First-principles data

Compound & Symmetry & Case & Theory & Remark & Result \\
\hline
reaction of [Hf(SO$_{4}$)(OH)$_{2}$(H$_{2}$O)$_{3}$] with HSO$_{4}$⁻ and H⁺ in water to give [Hf(SO$_{4}$)$_{2}$(H$_{2}$O)$_{4}$] and H$_{2}$O & - & ligand, in any protonation state: sulfate & ωB97M-V/C-PCM//B3LYP-D4 with no outer waters and a literature proton hydration energy & not checked against measurements, and ωB97M-V/SMD's mean absolute error on binding constants is 8.1 log units & log10 of the equilibrium constant at 25 °C 5.1 \\
perovskite CaTiO3 with 1 Zr for Ti in 8 formula units & - & stress-free, space group P1, pseudocubic axes a ≤ b ≤ c & DFT-LDA & the same calculation in r2SCAN+rVV10 missed its lab check; the cell is polar, so this may be a frozen ferroelectric's response & soft-mode frequency along a 73 cm-1; soft-mode frequency along b 66 cm-1; soft-mode frequency along c 91 cm-1; soft-mode share of the ionic permittivity along a 0.15; soft-mode share of the ionic permittivity along b 0.47; soft-mode share of the ionic permittivity along c 0.42 \\
an adatom of Al on free-standing monolayer 1T-ZrS2 & - & - & rev-vdW-DF2 & depends on the cell's size; not checked against measurements & formation energy when neutral (from fcc Al) 0.53 eV \\
Si & Fd$\bar{3}$m & in tension along [111], other stresses relaxed & DFT (r2SCAN) & - & transverse strain (perpendicular to the load and to [1-10], at 15% tensile strain) -1.5 %; transverse strain (perpendicular to the load and to [1-10], at 17.5% tensile strain) -1.6 %; transverse strain (perpendicular to the load and to [1-10], at 20% tensile strain) -1.7 %; transverse strain (perpendicular to the load and to [1-10], at 22.5% tensile strain) -1.8 % \\